First-principles data

Q: What does mBJ give for H6IrPbRb (P3m1)?
A: The CBM effective mass is 0.89 m_e.

Q: What does SCAN give for AuNi2PtSi2 (P3m1)?
A: The V/N is 13.6 Å3/atom.

Task: estimate the DFT (PBEsol) result for Ag3Au3O4 (R-3m).
Answer: aggregate shear-wave velocity V_S 1.081 km s⁻¹ and Debye temperature derived from elastic moduli 144.7 K

Q: What does GFN1-xTB (tight binding) give for As2In3P (Imm2)?
A: The V/N is 27.5 Å3/atom.